AgAsRb<sub>2</sub>S<sub>4</sub> (space group Fddd) by r²SCAN+rVV10 → volume 29 Å³ per atom
ReOCl4 (space group P21/c) by r²SCAN+rVV10 → volume 24 Å³ per atom
AuInTe<sub>3</sub>Zr (space group Cmcm) by r²SCAN+rVV10 → volume 28 Å³ per atom
Rb2IrBr2F4 (space group I4/mmm) by r2SCAN meta-GGA → volume 23 Å³ per atom
Ta3NbIn2C2 (space group P3m1) by r2SCAN meta-GGA → volume 16 Å³ per atom
Cu<sub>3</sub>O<sub>12</sub>Pd<sub>4</sub>Y (space group Im-3) by r²SCAN+U → volume 11 Å³ per atom
Bi<sub>4</sub>Ca<sub>2</sub>Sb (space group I4/mmm) by r²SCAN+rVV10 → volume 32 Å³ per atom
Ni4PtCu (space group Cmmm) by r2SCAN meta-GGA → volume 12 Å³ per atom
Ca<sub>2</sub>Mg<sub>2</sub>Zn<sub>15</sub> (space group R-3m) by r2SCAN meta-GGA → volume 16 Å³ per atom
F<sub>6</sub>InLiSr (space group P312) by r2SCAN meta-GGA → volume 15 Å³ per atom
Ag<sub>4</sub>SbSe<sub>5</sub> (space group I4/m) by r2SCAN meta-GGA → volume 22 Å³ per atom
Bi<sub>2</sub>CaGaO<sub>6</sub> (space group R3) by r2SCAN meta-GGA → volume 14 Å³ per atom